Formula  Symmetry  Case  Functional  Remark  E_form [eV/atom]  lab value
Li2Co2Ge2O7  Ama2  -  PBE+U  -  -1.93  -
LiNa₂As₃S₆  P2/m, #10  -  PET-MAD-S 1.6 (machine-learned potential)  -  -0.48  -
HfSn5O6  P-6  -  LAK  doubtful: it includes the strain energy of another functional's geometry  -1.48  -
SmAuGa3  I-4m2  -  PBE  -  -0.55  -
Co₃IrGeSi₃  Pm, #6  -  PBEsol  -  -0.55  -
alpha-Al2O3  R-3c  -  LDA  -  -3.51  formation enthalpy = -400.4 kcal/mol (α, 298.16 K)
AlSc₂YN₄  Cm, #8  -  PBEsol  -  -1.74  -
Li4AgF5  R-3m  -  r2SCAN  doubtful: it includes the strain energy of another functional's geometry  -2.79  -
Zn₂CdMgO₄  P1, #1  -  LDA  -  -1.73  -
WNb  Pm3̄m, #221  -  rSCAN  doubtful: it includes the strain energy of another functional's geometry  -0.04  -
BiMn₂CuSe₄  Cm, #8  -  PBEsol  -  -0.22  -
NbMoSe3S  P3m1  -  PBE+D3(BJ)  -  -0.84  -
CaF2-type Ga₂Pt  -  -  MACE-MPA-0 (machine-learned potential)  -  -0.60  -
Al₃GaIn₂N₆  P3m1, #156  -  LDA  doubtful: it includes the strain energy of another functional's geometry  -0.96  -
Ir₄ScLa  F4̄3m, #216  -  PBE  doubtful: it includes the strain energy of another functional's geometry  -0.64  -
Au2PbSb2  Cmcm  -  optB88-vdW  -  0.24  -
TiPt2CoSi4  Pm  -  PBE  -  -0.55  -
Al₄In₄ScY₃N₁₂  P3m1, #156  -  PET-MAD-S 1.6 (machine-learned potential)  -  -1.01  -
Pd₂TaScGe₂  R3m, #160  -  PET-OMat-S (machine-learned potential)  -  -0.55  -
IrCoRu₂Si₈  R3̄m, #166  -  PBE  -  -0.36  -
AgCuCl₂  P4/mmm, #123  -  PBEsol  -  -0.28  -
Mo₂WTaAs₄  Pmm2, #25  -  r2SCAN  -  -0.26  -
Nb₃S₅Se  -  sheet  PBEsol  -  -1.08  -
pyrite-type CdS2  Pa-3  -  LDA  -  -0.46  -
InBPAs  P3m1  -  PBE+rVV10L  doubtful: it includes the strain energy of another functional's geometry  0.12  -
NaAu2Ni2P4  P-3m1  -  LDA  -  -0.10  -
tin carbide  Imm2, #44  -  rev-vdW-DF2  -  1.00  -
WMo3Te8  Imm2  -  LDA  doubtful: it includes the strain energy of another functional's geometry  -0.17  -
vanadyl molybdate  I4mm, #107  -  optB88-vdW  -  -2.23  -
NiZr₅Sb₉  P4/n, #85  -  PBE  -  -0.57  -
HfGeN₂  P4/mmm, #123  -  r2SCAN  doubtful: it includes the strain energy of another functional's geometry  -0.64  -
SbNbH₈  C2/m, #12  -  PBE+D3(BJ)  -  0.53  -